Within LAK, Hf9Mg2CaN3 (space group No. 164) (remark: doubtful: it includes the strain energy of another functional's geometry) is found to have an energy of mixing from MgHf3N and CaHf3N in the Pm-3m structure of 14.60 meV/atom.